DFT results

| Crystal | Space group | Functional | Remark | E_form [eV per atom] | lab value |
|---|---|---|---|---|---|
| Pb3O4 | P42/mbc | DFT (LDA) | doubtful: it includes the strain energy of another functional's geometry | -1.35 | formation enthalpy = -176 kcal/mol (298 K) |
| hexagonal Cd3Zn3Ba5 | P-6m2 | DFT-r2SCAN | - | -0.24 | - |